DFT results

Hf2B2Bi [P-6m2]; r²SCAN; volume: 15.2 Å³/atom
V2MoO5 [C2/c]; r2SCAN+U; formation energy: -2.33 eV/atom
Pd21Mn11 [P4/mmm], (1 0 1) surface plane; r²SCAN; surface energy: 1.73 J/m2
Y2(CN2)3 (yttrium carbodiimide) [R-3c]; diffusion Monte Carlo on cohesion (with LDA's fixed nodes); cohesive energy by diffusion Monte Carlo: 6.38 eV per atom
Fe2O5P [C2/c]; HSE06; magnetic moment: 0.00 μB/atom
ZrAl2NiN4 [Pmm2]; r²SCAN; density: 4.53 g/cm³; energy above competing phases: 356 meV/atom; cohesive energy: 5.57 eV/atom; states at Fermi level: 0.23 per eV per atom
Cr2CAs [R-3m], double counting: fixed, bands: r2scan, kelvin: 600; r2SCAN+DMFT at 600 K with a fixed double counting; magnetic ions' share of the states at the poorer edge of the gap by DMFT, taken as 0 if there is no gap or a wide band sets it: 0.00 %
AuGeNbO5 [P-1]; r²SCAN; density: 6.27 g/cm³; energy above competing phases: 131 meV/atom; cohesive energy: 5.32 eV/atom